{"formula": "shandite-type Ni3Sn2S2", "case": "at 20 GPa", "xc": "PBEsol", "density of states N(E) averaged over approximately E_F ± 0.2 eV [states/eV per atom]": 0.440}